Calculated properties

With r²SCAN+D3(BJ), we obtain for NOCl in Pnma, no. 62 (at 4 GPa) a volume per atom of 15.0 Å³/atom.